| crystal | symmetry | case | method | mean ε<sub>trans</sub> [%] |
|---|---|---|---|---|
| NbWIr<sub>6</sub> | P-6m2, #187 | -2% uniaxial strain along [0001] | DFT-PBEsol | 0.519 |